[GGA-PBE] AuAg3Sn4 (C2/m): avg. NN distance at the Ag site (8 neighbors) = 2.904 angstrom